Calculated properties

Within PBE0-D3(BJ)//ωB97X-D3(BJ), the gas-phase insertion MoO2Br2 + SiH2 → MoO2(SiH2Br)Br (remark: the same calculation in ωB97M-V missed its lab check on transition metals' reaction enthalpies; a species has a lower, rearranged form) is found to have a reaction enthalpy at 298 K of -213.2 kJ/mol.